DFT results

Mg$_2$Ni$_3$Pt (space group R$\bar{3}$m, No. 166) was studied in r²SCAN, where its ρ equals 8.43 g cm⁻³, its energy above the convex hull of competing phases equals 32 meV atom⁻¹, its cohesive energy of the solid equals 4.20 eV/atom and its DOS at the Fermi level equals 0.59 per eV per atom. CsRbNi$_9$In$_{11}$ (space group R3m, No. 160) was studied in r²SCAN+rVV10, where its ρ equals 6.71 g cm⁻³, its energy above the convex hull of competing phases equals 63 meV atom⁻¹, its cohesive energy of the solid equals 3.57 eV/atom and its DOS at the Fermi level equals 0.40 per eV per atom.